Computed values

1. C4SiTiV2 (space group P3m1, no. 156), +0.75% uniaxial strain parallel to [0001]: r²SCAN average volume per atom 11.6 Å3/atom
2. AuInSb2 (space group Pmm2, no. 25): LDA average volume per atom 24.0 Å3/atom